formula & space group & system & functional & remark & maximum local spin moment [μB] \\
\hline
Cs2SrMnBr6 & P-3m1 & (10-10)-oriented surface, 6.7 Å thick & SOGGA & - & 4.418 \\
Ag2IrF6 & P-31m & - & DFT-HSE06 & - & 0.773 \\
SnIrPtO6 & Cm & - & HSE06+D3(BJ) & doubtful: a missing or small moment may come from starting with too little spin, or none & 0.000 \\
K4H3Cl & Cmmm & S_Cl, 1 out of 8 & DFT-HSE06 & doubtful & 0.813 \\
CaFeGaO4 & Cmcm & - & DFT-r2SCAN & - & 3.830 \\
MgNi3F8 & R-3m & sheet, 2 layers & vdW-DF & - & 1.682 \\
K2PtBr4 (potassium tetrabromoplatinate(II)) & P4/mmm & Te_Br, 1 out of 16 & DFT-HSE06 & doubtful: the result may have an error that comes from the set-up or the analysis & 0.362 \\
K2VBr6 & - & (111) thin film, thickness ≈ 12 Å, indices referred to the ordered cell & HSE12s & - & 1.102 \\
PrAlH6 & R-3m & - & DFT-HSE06 & - & 1.895 \\
CsVI3 & P6_3/mmc & (10-10)-oriented surface, 6.9 Å thick & DFT-HSE06 & not the ground state & 2.812 \\
Lu2Ga2B4O11N & P1 & - & DFT-r2SCAN & - & 0.504 \\
VOF2 (vanadium oxydifluoride) & P2_1/c & - & DFT-r2SCAN & - & 0.818 \\